(11-23)[1-100] STGB in hcp Ti by r2SCAN + Landauer transport (remark: this method missed its lab check; may depend on the cell's size; its magnetic state is unsure) → Sharvin-corrected specific resistance 4.80 fΩ m², ⟨R⟩, average electron reflection probability 75.5 %, Landauer–Büttiker conductance per unit area 0.1573 ×10¹⁵ S/m²